{"formula": "trigonal Ti₃SbO₂", "sg": "P-3m1", "case": "at 9 GPa", "xc": "r2SCAN+SOC", "volume per atom [Å3/atom]": 12.3}